With r²SCAN, we obtain for the AlZr2Si2 (210) surface (P4/mbm) a surface energy σ of 1.4 J/m².
With r²SCAN+rVV10, we obtain for the (11-20) surface of HgCd2Te3 (P3m1) a surface energy σ of 0.3 J/m².
Calculations on the Bi2O2Se (001) surface (I4/mmm) with r²SCAN (remark: may be polar) yield a surface energy σ of 1.5 J/m².
Calculations on the (10-11) surface plane of joséite-A (Bi4TeS2) with r²SCAN+D4 yield a surface energy σ of 0.4 J/m².
Calculations on the SrCaC2O6 (102) surface (Pmc21) with r²SCAN (remark: may be polar) yield a surface energy σ of 0.7 J/m².
Calculations on the rock-salt InAs (100) surface (Fm-3m) with r²SCAN yield a surface energy σ of 0.4 J/m². When InAs (F-43m) is measured, the surface energy is 0.43 J/m² (single crystal, (110) face, indentation).
With r²SCAN+rVV10, we obtain for the Ir2SnO6 (10-11) surface (P-31m) a surface energy σ of 1.6 J/m².
Calculations on the (10-12) surface of Mn3Fe2Ge3 (P63/mcm) with r²SCAN yield a surface energy σ of 1.3 J/m².
With r²SCAN+rVV10, we obtain for the BiDySe3 (0001) surface (R3m) a surface energy σ of 0.2 J/m².
With r²SCAN+D4, we obtain for the Sb3AsTe3 (0001) surface (R-3m) a surface energy σ of 0.1 J/m².
With r²SCAN, we obtain for the Ti8C2N3 (01-15) surface (R-3m) a surface energy σ of 2.6 J/m².
Calculations on the ZrHf5C4 (100) surface (C2/m) with r²SCAN yield a surface energy σ of 1.7 J/m².
With r²SCAN, we obtain for the InSc3O (221) surface (Pm-3m) a surface energy σ of 1.4 J/m².
Calculations on the Al3NiZr2 (21-31) surface (R-3m) with r²SCAN yield a surface energy σ of 2.0 J/m².
Calculations on the RuAl7Y24O48 (021) surface (Cm) with r²SCAN yield a surface energy σ of 1.1 J/m².
With r²SCAN, we obtain for the (11-1) surface of YZrO3 (C2) (remark: may be polar) a surface energy σ of 1.2 J/m².